crystal & symmetry & case & experimental value & theory & remark & γ_surf [J/m^2] \\
\hline
cubic cobalt(111) & No. 227 & 9.4 Å thick & Co (phase not stated): mean surface energy 1.95 J/m² (at melting point) & PBE & - & 2.39 \\
antifluorite Mg2Sn & Fm-3m & (111) surface, 15.7 Å film & - & PBE & - & 0.44 \\
L12 TaCo3(111) & - & 4.1 Å thick & - & r2SCAN & - & 2.98 \\
cubic thorium monosulfide(110) & No. 225 & 4.0 Å thick & - & LDA & - & 1.58 \\
NiAuSn8 & C222 & (010) surface, 5.7 Å film & - & r2SCAN & doubtful: it includes the strain energy of another functional's geometry & 0.33 \\
HfCoNiSi2 & I-4m2 & (100) surface, 5.5 Å film & - & PET-OMat-S (machine-learned potential) & - & 2.23 \\
cubic zirconium mononitride(001) & - & 6.8 Å thick & - & WC & doubtful: it includes the strain energy of another functional's geometry & 1.67 \\
cubic GaHg(001) & No. 198 & 8.6 Å thick & - & PET-OMat-S (machine-learned potential) & - & 0.13 \\
tetragonal Ti2HfCN2(110) & No. 139 & 6.6 Å thick & - & RPBE & doubtful: it includes the strain energy of another functional's geometry & 1.05 \\
titania-II(010) & - & 11.2 Å thick & TiO2 (rutile, P42/mnm): mean surface energy 2.2 J/m² (anhydrous surface) & MACE-MPA-0 (machine-learned potential) & - & 0.75 \\
cubic manganese metal(110) & No. 225 & 12.4 Å thick & - & PBE & doubtful & 2.96 \\
t-zirconium oxide(100) & - & 3.6 Å thick & ZrO2 (tetragonal, P42/nmc): mean surface energy 0.9 J/m² (powder, nanostructure, surface enthalpy, nanocrystalline, area from XRD crystallite size, oxide melt solution calorimetry) & PBEsol & - & 0.94 \\
rh-indium sesquioxide(0001) & - & 4.8 Å thick & - & PBE+D3 & - & 1.37 \\
BaSe2 & C2/c & (010) surface, 12.0 Å film & - & r2SCAN+D3(BJ) & - & 0.72 \\
cubic LiAg2Cd(110) & No. 225 & 7.0 Å thick & - & PET-MAD-S 1.6 (machine-learned potential) & - & 0.75 \\
lautite (CuAsS) & No. 62 & (100) facet, 5.6 Å thick & - & LDA & doubtful: it includes the strain energy of another functional's geometry & 0.67 \\
tetragonal RuNiAl2(110) & No. 123 & 8.4 Å thick & - & PET-OMat-S (machine-learned potential) & - & 1.88 \\
fcc copper(110) & - & 7.5 Å thick & Cu (fcc, Fm-3m): mean surface energy 1.75 J/m² & LDA & doubtful: it includes the strain energy of another functional's geometry & 2.07 \\
cubic metallic rhodium(111) & No. 225 & 15.3 Å thick & - & PBE & - & 2.04 \\
tetragonal niobium phosphide(110) & No. 109 & 5.9 Å thick & - & PBE & - & 2.16 \\
monoclinic WMo2Ni2(100) & No. 12 & 15.9 Å thick & - & PET-OMat-S (machine-learned potential) & - & 2.74 \\
hcp magnesium metal(10-10) & - & 22.0 Å thick & Mg (P63/mmc): mean surface energy 0.79 J/m² & PBEsol & - & 0.69 \\
wurtzite zinc telluride(10-10) & - & 7.5 Å thick & ZnTe (F-43m): surface energy 0.56 J/m² ((110) face, fracture energy, fracture experiments) & RPBE+D3 & doubtful: it includes the strain energy of another functional's geometry & 0.31 \\
Hf2WTiC4 & C2/m & (010) surface, 4.8 Å film & - & PBE & - & 3.30 \\